Computed values

- tetragonal rubidium scandium fluoride RbScF4 in P4/mmm, no. 123: r²SCAN+rVV10 net magnetic moment μ 0.00 Bohr magnetons per atom
- tetragonal indium aluminum antimonide In3AlSb4 in I-42m, no. 121: r²SCAN net magnetic moment μ 0.00 Bohr magnetons per atom
- tetragonal strontium beryllium chromium nitride Sr2BeCrN4 in I-4, no. 82: r²SCAN net magnetic moment μ 0.00 Bohr magnetons per atom
- tetragonal thallium gallium diselenide (TlGaSe2) in I-4m2, no. 119: r²SCAN net magnetic moment μ 0.00 Bohr magnetons per atom
- Ruddlesden-Popper SrGd2Al2O7: r²SCANh net magnetic moment μ 0.00 Bohr magnetons per atom
- triclinic titanium niobium bromide TiNb2Br6 in P-1, no. 2: r²SCAN+D4 net magnetic moment μ 0.00 Bohr magnetons per atom
- Na2TiTeO6 in R3: r²SCAN+rVV10 net magnetic moment μ 0.00 Bohr magnetons per atom
- CaCu2P2 in I4/mmm: r²SCAN+rVV10 net magnetic moment μ 0.00 Bohr magnetons per atom